Simulation summary

| formula | space group | theory | remark | E_mix (ref. MoNi4 and WNi4, both R-3m) [meV per atom] |
|---|---|---|---|---|
| MoWNi8 | P2/m | r2SCAN+rVV10 | doubtful: it includes the strain energy of another functional's geometry | 0.541 |